Simulation summary

| Formula | Space group | System | Functional | Remark | Result |
|---|---|---|---|---|---|
| Nb2Mo | Fmmm | - | PET-OMAD-S (machine-learned potential) | - | volume 16.7 Å^3/atom |
| ordered Mg₀.₅Zn₀.₅Te | P-4m2 | - | MACE-MPA-0+D3(BJ) (machine-learned potential) | - | volume 30.9 Å^3/atom |
| titanium vanadium cobalt silicide (TiVCo₂Si₂) | Pmn2₁ | - | PET-MAD-S 1.6 (machine-learned potential) | - | volume 12.2 Å^3/atom |
| sodium manganese dioxide (NaMnO₂) | P-1 | -0.5% uniaxial strain along [001] | HSE03 | - | calculated band gap 3.75 eV |
| ordered Ga₀.₅Al₀.₅N | R-3m | +1% biaxial strain in the (0001) plane | PBE0@PBE | - | calculated direct band gap 4.682 eV |
| Li3Cd | Fm-3m | - | DFT-PBE | - | volume 18.4 Å^3/atom |
| wurtzite zinc sulphide | - | -2.4% biaxial strain in the (0001) plane | PET-OMat-S (machine-learned potential) | - | strain energy 10.90 meV/atom; mean biaxial stress (tension positive) -3.703 GPa |
| TiNbGe₂Si₂ | C2 | - | DFT-PBE | - | volume 15.4 Å^3/atom |
| CaMgPI | R3m | - | AM05 | - | volume 26.4 Å^3/atom |
| Ba3HfO5 | I4/mcm | - | DFT (LDA) | - | calculated direct band gap 2.746 eV |
| WMoSe₂Te₂ | P-6m2 | +2.25% uniaxial strain along [1-100] | optB88-vdW | without LO-TO splitting | maximum zone-center phonon frequency (no LO-TO splitting) 278 cm-1 |
| MnFePd₃Ni₃ intermetallic | P-4m2 | - | SevenNet-l3i5 (machine-learned potential) | - | lowest zone-centre optic mode frequency (negative when imaginary) 54.30 cm-1 |